Computed values

CuMoHf6 (#47), at the lattice parameters of Ti6MoCu by DFT-r2SCAN → elastic Debye temperature 301.5 K
B3Sb2As (P3m1) by rSCAN → volume 16.6 Å³ per atom
IrCr (#123) by GAM → Poisson's ratio (Hill average) 0.220, longitudinal speed of sound in a polycrystal 5.931 km/s, transverse speed of sound in a polycrystal 3.553 km/s, elastic Debye temperature 498.3 K
MoNb4 (#87) by PET-OMat-S (machine-learned potential) → volume 17.7 Å³ per atom
Sn2S3Se (#2) by rev-vdW-DF2 → energy of formation -0.46 eV per atom
Ga2In2PSb3 (#156), at 4 gigapascals by r2SCAN0 (remark: doubtful) → calculated smallest direct gap 0.550 eV
PbGaYSi (#123) by SevenNet-l3i5 (machine-learned potential) → shear modulus (Hill average) 12.93 GPa, Young's modulus (Hill average) 36.13 GPa, elastic constant C11 79.53 GPa, elastic constant C12 63.47 GPa, elastic constant C13 45.53 GPa, elastic constant C33 68.06 GPa
Ti2CN (#164), ordered P-3m1 structure with 33% unlike-atom pairs by DFT-r2SCAN → volume 9.9 Å³ per atom
NiCoCr6Mo2Nb2 (#10) by SCAN+rVV10 → density of states within about 0.4 eV of the Fermi level 1.126 states/eV per atom
Sn2AuSr (#63), uniaxially strained by +2% along [100], zero transverse strain by SevenNet-0 (machine-learned potential) → energy relative to the unstrained cell 1.468 meV/atom, uniaxial stress, positive in tension 0.800 GPa
NbSn2S3Se3 (R3), at 6 GPa by TM (remark: doubtful: the average over energy may be far from the value at the Fermi level itself, and can even change the other way) → density of states within about 0.2 eV of the Fermi level 0.233 states/eV per atom
Cd5Mg2Te7 (#160) by DFT-r2SCAN → volume 34.8 Å³ per atom